Computed values

Mn4AuC2As (space group P-6m2), (11-20) surface, 4.4 Å film by DFT-PBEsol → net magnetization 1.23 Bohr magnetons per atom
TiAl2 (space group C2/m), Pb substituting for Ti, 1 in 18 by r2SCAN+SOC → mean density of states in a window of roughly ±0.4 eV centred on EF 0.466 states/eV per atom
SrGaSiH (space group P3m1), Al_Ga center, 1 in 9 by DFT (LDA) → calculated largest energy gap near the Fermi level 0.380 eV, calculated electronic gap between occupied and empty levels 0.380 eV
LaRhGe (lanthanum rhodium germanide) (space group C2/m), (001) slab, 10.4 Å film by DFT-HSE06 → calculated E_gap 0.00 eV
Ni4In3Bi3 intermetallic (space group Pm), Mn_Ni center (site 3 of 4), 12.5% Mn by AM05 → mean density of states in a window of roughly ±0.4 eV centred on EF 0.630 states/eV per atom, spin polarization around the Fermi energy -8.11 %, total spin moment per cell 3.413 μ_B, largest local magnetic moment (spin contribution) 3.511 μ_B
tungsten telluride (WTe2), nanosheet by DFT-r2SCAN → electron affinity (EA) 3.74 eV
gupeiite (triiron silicide), Os_Fe center (next to 4 Fe and 4 Si), 1 in 24 by DFT-PBEsol → substitutional energy 0.67 eV
Ta2W3C5 (tantalum tungsten carbide) (space group Amm2), neutral Va_W center (site 2 of 2), 30-atom cell, from the pure elements by DFT-PBEsol → formation energy E_f 5.54 eV
EuCrO3 (europium chromium oxide), (001)-cut slab, about 8 Å thick by DFT-PBEsol (remark: not the ground state) → E_vac − EF 4.27 eV
La2FeCoO6 (lanthanum iron cobalt oxide) (space group R-3), Sn_Co center, 1 in 4 by DFT-r2SCAN → largest local magnetic moment (spin contribution) 3.878 μ_B
MgPd14In intermetallic (space group P4/mmm), neutral Va_Pd center (site 4 of 5), 32-atom cell, from the pure elements by DFT-PBEsol → formation energy E_f 1.17 eV
Ti5Fe4Rh (space group P4/mmm), (110) surface, 8.3 Å film by DFT-PBEsol → surface energy 2.56 J m⁻²
Ni7Sn8 intermetallic (space group P2/m), neutral Va_Sn center (next to 5 Ni and 1 Sn), 30-atom cell, Ni-rich by DFT-HSE06 (remark: doubtful: it includes the strain energy of another functional's geometry) → formation energy E_f 1.59 eV
Ti5C4N (space group R-3m), B_C center (site 2 of 2), 1 in 16 by DFT-r2SCAN → lattice parameter along the a axis 3.054 Å, unit-cell edge length c 37.36 Å, average distance from the impurity site to the 6 nearest atoms 2.189 Å, ΔV/V (per-atom volumes) 0.587 %
rhombohedral BiAlO3 by DFT (LDA) → calculated largest energy gap near the Fermi level 2.827 eV, calculated electronic gap between occupied and empty levels 2.827 eV
Tl2HgSe2 (thallium mercury selenide) (space group Pbam), (010) slab, 17.1 Å film by rev-vdW-DF2 → calculated smallest valence-to-conduction band gap at the same k-point 0.958 eV
magnesium hexafluorostannate (MgSnF6) (space group R-3), (11-20) slab, 13.3 Å film by DFT-r2SCAN → ionization potential 9.90 eV
Hg3Se2Te (space group Cc), (010) surface, 13.3 Å film by DFT-HSE06 → calculated E_gap 0.87 eV
CaZnSi (calcium zinc silicide) (space group P63/mmc) by DFT-r2SCAN → lattice parameter along the a axis 4.196 Å, unit-cell edge length c 8.282 Å
ordered As2Te1.5S1.5 (space group Cm) by r2SCAN+D3(BJ) → formation energy -0.06 eV atom⁻¹
Hf3Ta2S5Se5 (space group P3m1), As_S center (site 1 of 5), 1 in 15 by r2SCAN+D3(BJ) → substitutional energy 1.52 eV
Cs3FeBr5 (cesium iron bromide) (space group I4/mcm), Se_Br center (next to 1 Fe), 1 in 20 by DFT-PBEsol → total spin moment per cell 17 μ_B, largest local magnetic moment (spin contribution) 3.440 μ_B
Ba2SrAlO (barium strontium aluminum oxide) (space group P4/mmm) by DFT-PBEsol (remark: doubtful: the cell and its end members may not have kept one structure) → mixing energy relative to Ba3AlO and Sr3AlO in the Pm-3m structure 2.535 meV per atom
ZrPtPdIn intermetallic (space group F-43m) by DFT-HSE06 → mean density of states in a window of roughly ±0.4 eV centred on EF 0.457 states/eV per atom
Ag3AsO4 (space group P-43n), Ni substituting for As, 1 in 4 by r2SCAN+rVV10 → mean density of states in a window of roughly ±0.4 eV centred on EF 0.332 states/eV per atom, spin polarization around the Fermi energy -37.34 %, total spin moment per cell 4.994 μ_B, largest local magnetic moment (spin contribution) 1.912 μ_B
BaGa3Al4 intermetallic (space group P4/mmm), neutral H_i center, 32-atom cell by DFT-r2SCAN → mean density of states in a window of roughly ±0.4 eV centred on EF 0.218 states/eV per atom
In5Ga2P3As4 (space group Cm), neutral Va_In center (site 3 of 5), 42-atom cell by DFT-r2SCAN → mean radial displacement of the defect's first coordination shell (positive outward) -0.234 Å, maximum change in position of a host atom 0.403 Å
Mg2SeTe (space group R-3m), neutral Mg interstitial, 52-atom cell by DFT-r2SCAN → maximum change in position of a host atom 0.440 Å
Sr2Ir3PtGa4 intermetallic (space group P-4m2), Si_Ga center (site 1 of 3), 1 in 16 by r2SCAN+SOC → substitutional energy -0.48 eV
Ta2WMoS8 (tantalum tungsten molybdenum sulfide) (space group P3m1), neutral Mo_Ta center (site 1 of 2), 48-atom cell by rev-vdW-DF2 → mean density of states in a window of roughly ±0.4 eV centred on EF 0.308 states/eV per atom
Mg3SnSTeSe2 (space group Cm) by optB86b-vdW (remark: doubtful: it includes the strain energy of another functional's geometry) → formation energy -1.01 eV atom⁻¹
YPo (space group Fm-3m) by r2SCAN-L → mean density of states in a window of roughly ±0.4 eV centred on EF 0.665 states/eV per atom